Computed values

We ran transition-state theory on rev-vdW-DF2//r2SCAN+rVV10 on bis(dimethylamino)dimethylsilane adsorbed on a-Ta2O5 (4.7 OH/nm²) (1.27 nm² periodic slab model) (remark: not checked against measurements; one patch of a glass that a learned potential made; the slab has a lower form) and found that its Arrhenius activation energy of molecular desorption (250 °C) is 1.18 eV, its log10 of the rate constant of molecular desorption in s⁻¹ (150 °C) is 6.3, its log10 of the rate constant of molecular desorption in s⁻¹ (250 °C) is 9.0, its log10 of the rate constant of molecular desorption in s⁻¹ (350 °C) is 10.8 and its log10 of the rate constant of molecular desorption in s⁻¹ (450 °C) is 12.1.
We ran transition-state theory on rev-vdW-DF2//r2SCAN+rVV10 on benzotriazole adsorbed on bare Cu(111) slab (0.88 nm² periodic slab model) (remark: this method missed its lab check on desorption) and found that its Arrhenius activation energy of molecular desorption (250 °C) is 0.69 eV, its log10 of the rate constant of molecular desorption in s⁻¹ (150 °C) is 9.1, its log10 of the rate constant of molecular desorption in s⁻¹ (250 °C) is 10.7, its log10 of the rate constant of molecular desorption in s⁻¹ (350 °C) is 11.8 and its log10 of the rate constant of molecular desorption in s⁻¹ (450 °C) is 12.5.
We ran transition-state theory on optB88-vdW//r2SCAN+rVV10 on (benzene)(1,3-cyclohexadiene)ruthenium adsorbed on Cu2O(100) with 5.6 bridging OH per nm² (a model of copper's native oxide) (1.43 nm² cell) (remark: not checked against measurements) and found that its Arrhenius activation energy of molecular desorption (250 °C) is 0.87 eV, its log10 of the rate constant of molecular desorption in s⁻¹ (150 °C) is 7.2, its log10 of the rate constant of molecular desorption in s⁻¹ (250 °C) is 9.2, its log10 of the rate constant of molecular desorption in s⁻¹ (350 °C) is 10.5 and its log10 of the rate constant of molecular desorption in s⁻¹ (450 °C) is 11.4.
We ran transition-state theory on optB88-vdW//r2SCAN+rVV10 on MoCl5 adsorbed on a full inhibitor layer of (dimethylamino)trimethylsilane (bound by SiMe3(NMe2) → SiC5H14N* + ½ H2; 2.0 per nm²) on bare Mo(110) (1.54 nm² cell) (remark: not checked against measurements; the inhibitors move aside, over an unknown barrier; with estimated vibrations) and found that its Arrhenius activation energy of molecular desorption (400 °C) is 3.00 eV, its log10 of the rate constant of molecular desorption in s⁻¹ (250 °C) is -10.9, its log10 of the rate constant of molecular desorption in s⁻¹ (400 °C) is -4.4 and its log10 of the rate constant of molecular desorption in s⁻¹ (550 °C) is -0.4.
When MoO2Cl2 adsorbed on a full inhibitor layer of 1,3-diisopropylimidazol-2-ylidene (bound by IiPr + H* → C9H17N2*; 0.7 per nm²) on a-SiO2 (4.1 OH/nm²) (1.45 nm² periodic slab model) is calculated with transition-state theory on HSE06-D3(BJ)//r2SCAN+rVV10 (remark: not checked against measurements; one patch of a glass that a learned potential made; the slab has a lower form; with estimated vibrations), the Arrhenius activation energy of molecular desorption (400 °C) is 1.50 eV, the log10 of the rate constant of molecular desorption in s⁻¹ (250 °C) is 2.8, the log10 of the rate constant of molecular desorption in s⁻¹ (400 °C) is 6.1 and the log10 of the rate constant of molecular desorption in s⁻¹ (550 °C) is 8.1.
We ran transition-state theory on r2SCAN+rVV10 on (cyclopentadienyl)tris(dimethylamido)hafnium adsorbed on a full inhibitor layer of butyltrihydroxysilane (bound by Si(nBu)(OH)3 + OH* → SiC4H11O3* + H2O; 4.2 per nm²) on a-HfO2 (6.7 OH/nm²) (1.19 nm² periodic slab model) (remark: not checked against measurements; one patch of a glass that a learned potential made; the reference layer relaxed to a lower form; with estimated vibrations) and found that its Arrhenius activation energy of molecular desorption (250 °C) is 0.68 eV, its log10 of the prefactor of molecular desorption in s⁻¹ (250 °C) is 19.1, its log10 of the rate constant of molecular desorption in s⁻¹ (150 °C) is 11.0 and its log10 of the rate constant of molecular desorption in s⁻¹ (250 °C) is 12.6.
When tetrakis(dimethylamido)hafnium adsorbed on a full inhibitor layer of butanoic acid (bound by nPrCOOH → C4H7O* + O* + ½ H2; 4.0 per nm²) on bare W(110) slab (1.48 nm² periodic slab model) is calculated with transition-state theory on r2SCAN+rVV10 (remark: not checked against measurements; with estimated vibrations), the Arrhenius activation energy of molecular desorption (250 °C) is 0.87 eV, the log10 of the prefactor of molecular desorption in s⁻¹ (250 °C) is 19.1, the log10 of the rate constant of molecular desorption in s⁻¹ (150 °C) is 8.8, the log10 of the rate constant of molecular desorption in s⁻¹ (250 °C) is 10.8 and the log10 of the rate constant of molecular desorption in s⁻¹ (350 °C) is 12.1.
We ran transition-state theory on r2SCAN+rVV10 on HfCl4 adsorbed on a full inhibitor layer of butanoic acid (bound by nPrCOOH + NH2* → C4H7O2* + NH3; 4.3 per nm²) on amorphous Si3N4 film surface with NH2 and NH site densities of 4.3 and 4.3 nm⁻², respectively (1.16 nm² periodic slab model) (remark: not checked against measurements; one patch of a glass that a learned potential made; the slab has a lower form; with estimated vibrations) and found that its Arrhenius activation energy of molecular desorption (250 °C) is 1.20 eV, its log10 of the prefactor of molecular desorption in s⁻¹ (250 °C) is 18.8, its log10 of the rate constant of molecular desorption in s⁻¹ (150 °C) is 4.5, its log10 of the rate constant of molecular desorption in s⁻¹ (250 °C) is 7.2 and its log10 of the rate constant of molecular desorption in s⁻¹ (350 °C) is 9.1.
We ran transition-state theory on r2SCAN+rVV10 on 1,2,4-triazole adsorbed on a-Al2O3 (7.2 OH/nm²) (1.11 nm² periodic slab model) (remark: not checked against measurements; includes a surface proton's move; one patch of a glass that a learned potential made; the slab has a lower form) and found that its Arrhenius activation energy of molecular desorption (250 °C) is 1.48 eV, its log10 of the prefactor of molecular desorption in s⁻¹ (250 °C) is 17.9, its log10 of the rate constant of molecular desorption in s⁻¹ (150 °C) is 0.3, its log10 of the rate constant of molecular desorption in s⁻¹ (250 °C) is 3.7, its log10 of the rate constant of molecular desorption in s⁻¹ (350 °C) is 5.9 and its log10 of the rate constant of molecular desorption in s⁻¹ (450 °C) is 7.6.
When tetrakis(dimethylamido)molybdenum adsorbed on TiN(111) capped by 1 ML O in the next-layer N positions, with one in three O bearing H (0.93 nm² periodic slab model) is calculated with transition-state theory on rev-vdW-DF2//r2SCAN+rVV10 (remark: not checked against measurements; a lower, reacted state exists), the Arrhenius activation energy of molecular desorption (250 °C) is 0.93 eV, the log10 of the rate constant of molecular desorption in s⁻¹ (150 °C) is 6.9, the log10 of the rate constant of molecular desorption in s⁻¹ (250 °C) is 9.0, the log10 of the rate constant of molecular desorption in s⁻¹ (350 °C) is 10.4 and the log10 of the rate constant of molecular desorption in s⁻¹ (450 °C) is 11.4.
We ran transition-state theory on r2SCAN+rVV10 on (cyclopentadienyl)tris(dimethylamido)hafnium adsorbed on a full inhibitor layer of butanal (bound by butanal → C4H7O* + ½ H2; 3.8 per nm²), less one molecule per cell, on bare Ru(0001) (1.57 nm² cell) (remark: not checked against measurements; the inhibitors move aside, over an unknown barrier; with estimated vibrations) and found that its Arrhenius activation energy of molecular desorption (250 °C) is 0.85 eV, its log10 of the prefactor of molecular desorption in s⁻¹ (250 °C) is 19.1, its log10 of the rate constant of molecular desorption in s⁻¹ (150 °C) is 9.0, its log10 of the rate constant of molecular desorption in s⁻¹ (250 °C) is 10.9 and its log10 of the rate constant of molecular desorption in s⁻¹ (350 °C) is 12.2.
When butanethiol adsorbed on Co native oxide surface model: wurtzite CoO(0001), 5.7 OH/nm², all bridging (1.40 nm² periodic slab model) is calculated with transition-state theory on HSE06-D3(BJ)//r2SCAN+rVV10 (remark: not checked against measurements; includes a rearrangement of the surface), the Arrhenius activation energy of molecular desorption (250 °C) is 0.94 eV, the log10 of the rate constant of molecular desorption in s⁻¹ (150 °C) is 6.3, the log10 of the rate constant of molecular desorption in s⁻¹ (250 °C) is 8.4, the log10 of the rate constant of molecular desorption in s⁻¹ (350 °C) is 9.9 and the log10 of the rate constant of molecular desorption in s⁻¹ (450 °C) is 10.9.
When tricarbonyl(trimethylenemethane)ruthenium adsorbed on a full inhibitor layer of acetylacetone (enol) (bound by Hacac → C5H7O2* + H*; 2.6 per nm²), less one molecule per cell, on bare C54-TiSi2(001) (1.57 nm² cell) is calculated with transition-state theory on r2SCAN+rVV10 (remark: not checked against measurements; the slab has a lower form; with estimated vibrations), the Arrhenius activation energy of molecular desorption (250 °C) is 1.59 eV, the log10 of the prefactor of molecular desorption in s⁻¹ (250 °C) is 19.2, the log10 of the rate constant of molecular desorption in s⁻¹ (150 °C) is 0.2, the log10 of the rate constant of molecular desorption in s⁻¹ (250 °C) is 3.9 and the log10 of the rate constant of molecular desorption in s⁻¹ (350 °C) is 6.3.
We ran transition-state theory on ωB97M-V//r2SCAN+rVV10 on HfCl4 adsorbed on a full inhibitor layer of acetylacetone (enol) (bound by Hacac + OH* → C5H7O2* + H2O; 2.0 per nm²), less one molecule per cell, on a-TiO2 (4.1 OH/nm²) (1.46 nm² periodic slab model) (remark: not checked against measurements; a better pose may have been missed; one patch of a glass that a learned potential made; with estimated vibrations) and found that its Arrhenius activation energy of molecular desorption (250 °C) is 1.90 eV, its log10 of the rate constant of molecular desorption in s⁻¹ (150 °C) is -4.6, its log10 of the rate constant of molecular desorption in s⁻¹ (250 °C) is -0.3 and its log10 of the rate constant of molecular desorption in s⁻¹ (350 °C) is 2.7.
We ran transition-state theory on HSE06-D3(BJ)//r2SCAN+rVV10 on dicarbonyl(cyclopentadienyl)(ethyl)ruthenium adsorbed on amorphous WO3 with 4.1 × 10¹⁴ OH/cm² (model of W native oxide) (1.46 nm² periodic slab model) (remark: not checked against measurements; one patch of a glass that a learned potential made) and found that its Arrhenius activation energy of molecular desorption (250 °C) is 0.84 eV, its log10 of the rate constant of molecular desorption in s⁻¹ (150 °C) is 8.2, its log10 of the rate constant of molecular desorption in s⁻¹ (250 °C) is 10.1, its log10 of the rate constant of molecular desorption in s⁻¹ (350 °C) is 11.4 and its log10 of the rate constant of molecular desorption in s⁻¹ (450 °C) is 12.3.
When MoO2Cl2 adsorbed on a full inhibitor layer of butanethiol (bound by BuSH + OH* → C4H9S* + H2O; 3.0 per nm²), less one molecule per cell, on hydroxylated monoclinic ZrO2(-111), with 4.5 bridging OH per nm² (1.33 nm² cell) is calculated with transition-state theory on HSE06-D3(BJ)//r2SCAN+rVV10 (remark: not checked against measurements; with estimated vibrations), the Arrhenius activation energy of molecular desorption (400 °C) is 2.54 eV, the log10 of the rate constant of molecular desorption in s⁻¹ (250 °C) is -5.9, the log10 of the rate constant of molecular desorption in s⁻¹ (400 °C) is -0.4 and the log10 of the rate constant of molecular desorption in s⁻¹ (550 °C) is 3.1.
When trimethoxy(propyl)silane adsorbed on a-MoO3 with 4.1 OH/nm² (Mo native oxide model) (1.46 nm² periodic slab model) is calculated with transition-state theory on HSE06-D3(BJ)//r2SCAN+rVV10 (remark: not checked against measurements; one patch of a glass that a learned potential made), the Arrhenius activation energy of molecular desorption (250 °C) is 1.00 eV, the log10 of the rate constant of molecular desorption in s⁻¹ (150 °C) is 7.8, the log10 of the rate constant of molecular desorption in s⁻¹ (250 °C) is 10.1, the log10 of the rate constant of molecular desorption in s⁻¹ (350 °C) is 11.6 and the log10 of the rate constant of molecular desorption in s⁻¹ (450 °C) is 12.7.